First-principles data

[r2SCAN meta-GGA] lanthanum aluminum silicide La3Al2Si4 (C2/m): states at the Fermi level per eV per atom of its element (La 5d) = 0.58, states at the Fermi level per eV per atom of its element (La 4f) = 0.19, states at the Fermi level per eV per atom of its element (Al 3p) = 0.31, states at the Fermi level per eV per atom of its element (Si 3p) = 0.26
[r2SCAN meta-GGA] TmAu2 (I4/mmm): colour CIELAB (L*) = 80, colour CIELAB (a*) = -8, colour CIELAB (b*) = 17, colour CIELAB (C*) = 19
[r2SCAN+rVV10] La2SeS2 (P-3m1): nearest neighbours (La–S) = 2.81 Å, nearest neighbours (La–Se) = 3.26 Å
[r2SCAN meta-GGA] Sc5Ni4Ru intermetallic (P4/mmm): absorption of a small sphere in water (400 to 700 nm) = 19 μm²/μm³, absorption of a small sphere in water (700 to 1350 nm) = 7.9 μm²/μm³
[r2SCAN+rVV10] strontium scandium arsenide SrScAs (I4/mmm): magnetisation = 0.12 T, spin polarisation at Fermi level = 56 %
[r2SCAN meta-GGA] Rb3PbNp2O9 (P-3m1): electron density of states mass = 11 m_e, effective density of conduction states at 300 K = 9.5e+20 per cm³, distance to the next conduction band of its spin = 0.93 eV, hole mass = 18 m_e, hole density of states mass = 9.7 m_e, effective density of valence states at 300 K = 7.6e+20 per cm³
[r2SCAN meta-GGA] titanium niobium tin nitride Ti2NbSnN (Cmcm): mean Bader charge (Ti) = 1.29 e, mean Bader charge (Nb) = 0.66 e, mean Bader charge (Sn) = -1.36 e, mean Bader charge (N) = -1.89 e
[r2SCAN shifted to the HSE06 gap] silver vanadium fluoride Ag3VF8 (C222): refractive index at long wavelengths = 3.32, electronic permittivity = 11.0, refractive index at 589 nm = 1.49, birefringence at long wavelengths = 2.741, birefringence at 589 nm = 0.546, onset of direct absorption at 1 per μm = 0.39 eV
[r2SCAN+U] radium strontium cobalt oxide RaSrCo2O6 (Amm2): density = 6.70 g/cm³, formation energy with spin-orbit coupling = -1.885 eV/atom
[r2SCAN meta-GGA] CaPd2As (Pnma): reflectance (450 nm) = 45 %, reflectance (550 nm) = 42 %, reflectance (633 nm) = 47 %, reflectance (650 nm) = 47 %
[r2SCAN meta-GGA] Y6In2CO (Fm-3m): wavelength (dip in reflectance) = 500 nm, reflectance (dip in reflectance) = 46 %
[r2SCAN meta-GGA] MgNbFeIr intermetallic (F-43m): log moment slope with log volume = 1.70, hydrostatic bulk modulus = 159 GPa